We ran HSE06 hybrid DFT on interstitial H near the interface of nitrided SiO2 on the polar faces of 4H-SiC (0.3 Å into the amorphous SiO2 from interface 2, the C face, (000-1), of 4H-SiC against nitrided SiO2, bonded to 1 N at charge +1, bonded to 1 C at charge -1) (remark: one site in one model; a metastable level; includes a wider rearrangement of the stack; its rebonding leaves an atom further out short of a bond; this method missed its lab check) and found that its trap energy ET − EV for the +1/0 transition, with EV of 4H-SiC is 1.68 eV, its EC − ε(+1/0) of 4H-SiC is 1.45 eV, its defect level (+1/0) above EV of a-SiO₂ is 3.95 eV, its trap depth below the conduction band of amorphous SiO₂, +1/0 transition is 3.52 eV, its trap energy ET − EV for the 0/-1 transition, with EV of 4H-SiC is 1.50 eV and its EC − ε(0/-1) of 4H-SiC is 1.64 eV.
We ran TASK on a silicon vacancy close to the interface between an Al₂O₃ overlayer and 4H-SiC(0001) (0.8 Å into the 4H-SiC from interface 1, the Si face, (0001), of 4H-SiC against Al2O3, at a site bonded to 3 C + 1 O) (remark: one site in one model; a metastable level in HSE06; the defect moves or rebonds away from this site; not converged with the cell's size; the same calculation in HSE06 missed its lab check) and found that its trap energy ET − EV for the -3/-4 transition, with EV of 4H-SiC is 1.09 eV.